Simulation summary

PET-OMat-S (machine-learned potential) gives Mn₈Ru₃Pd (space group P4/mmm) a volume of 13.1 Å^3/atom.

DFT-r2SCAN gives Ta₄Ru₂NiPdSn₄ (space group I4̄) a harmonic average of the effective mass of holes over crystal directions of 0.549 m₀.